Simulation summary

Crystal	Case	Theory	Remark	Result
α-cristobalite SiO2(101) with single silanols (one OH per surface Si) at 4.9 per nm²	reaction O-Ta(NMe2)4* + H2O → O-Ta(NMe2)3(OH)* + HNMe2 (co-reactant's ligand exchange; following O-H* + Ta(NMe2)5 → O-Ta(NMe2)4* + HNMe2; the grafted Ta is bonded to one O of the surface), surface supercell of 1.63 nm²	transition-state theory on rev-vdW-DF2//r2SCAN+rVV10	r2SCAN+rVV10 missed its lab check on barriers	log k (base 10, s⁻¹) referenced to the adsorbed state, T = 400 °C 10.4
Si(111), with one H on each top Si atom	etch step (*Si)3SiH + I(g) → (*Si)3Si• + HI(g) (I• taking H), 1.15 nm² cell	transition-state theory on r2SCAN+rVV10	this method missed its lab check on barriers; semilocal DFT tends to lower or remove radicals' barriers; the products lie above the transition state; the saddle may be that of another motion	decadic logarithm of the barrier-crossing rate constant in s⁻¹ from the adsorbed state at 25 °C 7.0; decadic logarithm of the barrier-crossing rate constant in s⁻¹ from the adsorbed state at 250 °C 10.1; decadic logarithm of the barrier-crossing rate constant in s⁻¹ from the adsorbed state at 600 °C 11.8